Sn2CuAu (space group P-3m1), +3.6% uniaxial strain along [0001], other dimensions held | DFT-PBE | near-Fermi-level density of states (DOS, window half-width ≈ 0.2 eV): 0.340 states/eV per atom | avg. Fermi velocity v_F: 11.36 10⁵ m/s
ScBN2 (space group Pna21) | DFT (LDA) | volume per atom: 8.8 Å³ per atom
Ba2AuGaCl8 (space group P4mm) | PBE+D3(BJ) | volume per atom: 27.2 Å³ per atom
Pb2SSe (space group R-3m), started as R-3m | BLYP | enthalpy of formation: -0.68 eV per atom